{"formula": "AuBa2P", "sg": "R-3m", "xc": "HSEsol+SOC", "CBM effective mass [m_0]": 0.32}
{"formula": "PtPdSe2S2", "sg": "C2/m", "xc": "SevenNet-l3i5 (machine-learned potential)", "remark": "doubtful: it includes the strain energy of another functional's geometry", "heat of formation [eV/atom]": -0.30}
{"formula": "Zr3N4", "sg": "R-3m", "case": "C substituting for N (3-fold site), 1 in 28", "xc": "SevenNet-0+D3(BJ) (machine-learned potential)", "energy of substitution [eV]": 2.14}
{"formula": "Ga2Co2Ge", "sg": "P-3m1", "case": "substitutional Si on the Ga site, 1 in 12", "xc": "HSE06 hybrid DFT", "density of states N(E) averaged over approximately EF ± 0.4 eV [states/eV per atom]": 0.405}
{"formula": "Cu7Al3", "sg": "C2/m", "case": "(100) surface, 19.2 Å film", "xc": "r²SCAN+D4", "γ_surf [J m-2]": 2.02}
{"formula": "InRuLa3", "sg": "P6_3/mmc", "xc": "PET-OMat-S (machine-learned potential)", "remark": "without LO-TO splitting", "ω_max(Γ) [cm⁻¹]": 161}
{"formula": "Zn3AuRhIrZr3", "sg": "P3", "case": "neutral Zn-site vacancy, 27-atom cell", "xc": "HSE06 hybrid DFT", "density of states N(E) averaged over approximately EF ± 0.4 eV [states/eV per atom]": 0.492}
{"formula": "HfTa5Ag2", "sg": "P-4m2", "xc": "HSE06 hybrid DFT", "remark": "doubtful: it includes the strain energy of another functional's geometry", "mixing energy relative to Ta3Ag and Hf3Ag in the Pm-3n structure [meV atom⁻¹]": -8.483}